Calculated properties

Crystal & Functional & Remark & Result \\
\hline
cubic CdTe(110) on a tetragonal HgCdTe2(100) [zincblende (110)] substrate, fit 2 & r2SCAN+rVV10 & not checked against measurements & ΔEv (CdTe relative to HgCdTe2) -0.22 eV; ΔEc (CdTe relative to HgCdTe2) 0.66 eV \\
tetragonal BaO2(001) on an orthorhombic Ag2O3(010) substrate & r2SCAN+rVV10 with HSE06 band edges & - & ΔEv (BaO2 relative to Ag2O3) 0.37 eV; ΔEc (BaO2 relative to Ag2O3) 2.52 eV \\
tetragonal HgCdTe2(112) [zincblende (110)] on a tetragonal CuAlS2(110) substrate & r2SCAN+rVV10 with HSE06 band edges & - & ΔEv (HgCdTe2 relative to CuAlS2) 0.71 eV; ΔEc (HgCdTe2 relative to CuAlS2) -1.99 eV \\
I-42m Zr3GeO8(001) on Pnna GeAsSe(001) & r2SCAN+rVV10 with HSE06 band edges & - & ΔEv (Zr3GeO8 relative to GeAsSe) -1.86 eV; ΔEc (Zr3GeO8 relative to GeAsSe) 1.57 eV \\
hexagonal MoS2(0001) on an apatite Ca5P3O12F(0001) substrate & r2SCAN+rVV10 with HSE06 band edges & - & ΔEv (MoS2 relative to Ca5P3O12F) 1.63 eV; ΔEc (MoS2 relative to Ca5P3O12F) -4.47 eV \\
Pnma Ca2Ge(100) on P41212 TeO2(101) & r2SCAN+rVV10 with HSE06 band edges & - & ΔEv (Ca2Ge relative to TeO2) 1.63 eV; ΔEc (Ca2Ge relative to TeO2) -1.80 eV \\
I41/amd HfSiO4(110) on F-43m BN(110) & r2SCAN+rVV10 with HSE06 band edges & - & ΔEv (HfSiO4 relative to BN) -2.88 eV; ΔEc (HfSiO4 relative to BN) -1.38 eV \\
tetragonal CdGeAs2(110) on a rhombohedral RbSmSe2(10-11) substrate & r2SCAN+rVV10 with HSE06 band edges & 4f levels left out & ΔEv (CdGeAs2 relative to RbSmSe2) 0.94 eV; ΔEc (CdGeAs2 relative to RbSmSe2) -1.12 eV \\
P-3m1 Ba5Ta4O15(0001) on P63/mmc ScAl3C3(0001) & r2SCAN+rVV10 with HSE06 band edges & - & ΔEv (Ba5Ta4O15 relative to ScAl3C3) -4.01 eV; ΔEc (Ba5Ta4O15 relative to ScAl3C3) -0.39 eV \\
tetragonal Pb2ZrTiO6(110) [perovskite (100)] on a cubic ZnGa2O4(100) substrate & r2SCAN+rVV10 with HSE06 band edges & - & ΔEv (Pb2ZrTiO6 relative to ZnGa2O4) 1.98 eV \\
tetragonal AlInP2(100) [zincblende (110)] on a tetragonal Ga2AsP(112) [zincblende (110)] substrate, fit 4 & HSE06 & not checked against measurements & ΔEv (AlInP2 relative to Ga2AsP) -0.38 eV; ΔEc (AlInP2 relative to Ga2AsP) 0.04 eV \\
I-42d MgGeAs2(110) on I-42d CdSiAs2(110) & HSE06 & not checked against measurements & ΔEv (MgGeAs2 relative to CdSiAs2) -0.10 eV; ΔEc (MgGeAs2 relative to CdSiAs2) -0.04 eV \\